Calculated properties

HgP$_{2}$ (P6$_{3}$/mmc) was studied in r2SCAN, where its electron density-of-states effective mass equals 0.92 mₑ, its density of states effective mass of holes m$_{dh}$ equals 0.38 mₑ, its r2SCAN-calculated average m$_{h}$* equals 0.24 mₑ, its minimum interband spacing to the next-higher band over near-edge electron states equals 0.06 eV, its minimum directional electron effective mass equals 0.21 mₑ and its effective electron mass m$_{n}$* in the direction of largest mass equals 0.26 mₑ.

Bi$_{6}$O$_{12}$W (R$\bar{3}$) was studied in r²SCAN+rVV10, where its electron density-of-states effective mass equals 2.67 mₑ, its density of states effective mass of holes m$_{dh}$ equals 2.35 mₑ, its minimum interband spacing to the next-higher band over near-edge electron states equals 0.19 eV, its minimum directional electron effective mass equals 1.08 mₑ, its effective electron mass m$_{n}$* in the direction of largest mass equals 1.21 mₑ and its abs(E$_{c}$↑ − E$_{c}$↓) equals 0.00 eV.

ilmenite-type LiAsO3 (R-3) was studied in r2SCAN, where its electron density-of-states effective mass equals 0.56 mₑ, its density of states effective mass of holes m$_{dh}$ equals 14.58 mₑ, its minimum interband spacing to the next-higher band over near-edge electron states equals 1.83 eV, its minimum directional electron effective mass equals 0.50 mₑ, its effective electron mass m$_{n}$* in the direction of largest mass equals 0.77 mₑ and its abs(E$_{c}$↑ − E$_{c}$↓) equals 0.00 eV.

Ba$_{3}$O$_{12}$SrTi$_{4}$ (I4mm) was studied in r²SCAN+rVV10, where its electron density-of-states effective mass equals 1.24 mₑ, its density of states effective mass of holes m$_{dh}$ equals 2.96 mₑ, its minimum interband spacing to the next-higher band over near-edge electron states equals 0.22 eV, its minimum directional electron effective mass equals 0.47 mₑ, its effective electron mass m$_{n}$* in the direction of largest mass equals 10.64 mₑ and its abs(E$_{c}$↑ − E$_{c}$↓) equals 0.00 eV.

CaLa2SnO6 (R-3) was studied in r2SCAN, where its electron density-of-states effective mass equals 0.80 mₑ, its density of states effective mass of holes m$_{dh}$ equals 3.14 mₑ, its minimum interband spacing to the next-higher band over near-edge electron states equals 0.04 eV, its minimum directional electron effective mass equals 0.64 mₑ, its effective electron mass m$_{n}$* in the direction of largest mass equals 1.03 mₑ and its abs(E$_{c}$↑ − E$_{c}$↓) equals 0.00 eV.

Within r2SCAN, Ag$_{2}$GaInO$_{4}$ (P2/m) is found to have an electron density-of-states effective mass of 0.34 mₑ, a density of states effective mass of holes m$_{dh}$ of 1.36 mₑ, a minimum interband spacing to the next-higher band over near-edge electron states of 2.54 eV, a minimum directional electron effective mass of 0.26 mₑ, an effective electron mass m$_{n}$* in the direction of largest mass of 0.40 mₑ and an abs(E$_{c}$↑ − E$_{c}$↓) of 0.00 eV.

Within r2SCAN, BeCd$_{4}$S$_{5}$ (I$\bar{4}$) is found to have an electron density-of-states effective mass of 0.20 mₑ, a density of states effective mass of holes m$_{dh}$ of 2.42 mₑ, a minimum interband spacing to the next-higher band over near-edge electron states of 2.79 eV, a minimum directional electron effective mass of 0.20 mₑ, an effective electron mass m$_{n}$* in the direction of largest mass of 0.21 mₑ and an abs(E$_{c}$↑ − E$_{c}$↓) of 0.00 eV.

Within r²SCAN+rVV10, AsCdClO$_{2}$ (P2$_{1}$/m) is found to have an electron density-of-states effective mass of 0.83 mₑ, a density of states effective mass of holes m$_{dh}$ of 2.76 mₑ, a minimum interband spacing to the next-higher band over near-edge electron states of 1.14 eV, a minimum directional electron effective mass of 0.50 mₑ, an effective electron mass m$_{n}$* in the direction of largest mass of 1.37 mₑ and an abs(E$_{c}$↑ − E$_{c}$↓) of 0.00 eV.

Within r2SCAN, Al$_{2}$GaInO$_{6}$ (C2/c) is found to have an electron density-of-states effective mass of 0.35 mₑ, a density of states effective mass of holes m$_{dh}$ of 3.03 mₑ, a minimum interband spacing to the next-higher band over near-edge electron states of 2.65 eV, a minimum directional electron effective mass of 0.34 mₑ, an effective electron mass m$_{n}$* in the direction of largest mass of 0.38 mₑ and an abs(E$_{c}$↑ − E$_{c}$↓) of 0.00 eV.

Ba$_{2}$O$_{8}$Sn$_{3}$ (C2/m) was studied in r2SCAN, where its electron density-of-states effective mass equals 0.39 mₑ, its density of states effective mass of holes m$_{dh}$ equals 4.39 mₑ, its minimum interband spacing to the next-higher band over near-edge electron states equals 3.11 eV, its minimum directional electron effective mass equals 0.32 mₑ, its effective electron mass m$_{n}$* in the direction of largest mass equals 0.49 mₑ and its abs(E$_{c}$↑ − E$_{c}$↓) equals 0.00 eV.

barium copper tin sulfide (P3$_{1}$21) was studied in a calculation of effective masses (r²SCAN on HSE06's structure, without spin-orbit coupling), where its electron density-of-states effective mass equals 0.18 mₑ, its density of states effective mass of holes m$_{dh}$ equals 1.47 mₑ, its mean hole effective mass m$_{h}$* equals 1.24 mₑ, its minimum interband spacing to the next-higher band over near-edge electron states equals 0.77 eV, its minimum directional electron effective mass equals 0.19 mₑ and its effective electron mass m$_{n}$* in the direction of largest mass equals 0.21 mₑ.

Within r²SCAN+rVV10, Cr$_{2}$K$_{2}$O$_{8}$Pb (R$\bar{3}$m) is found to have an electron density-of-states effective mass of 6.09 mₑ, a density of states effective mass of holes m$_{dh}$ of 15.34 mₑ, a minimum interband spacing to the next-higher band over near-edge electron states of 0.00 eV, a minimum directional electron effective mass of 1.33 mₑ, an abs(E$_{c}$↑ − E$_{c}$↓) of 0.00 eV and an energy separation to the next conduction band at the CBM of 0.00 eV.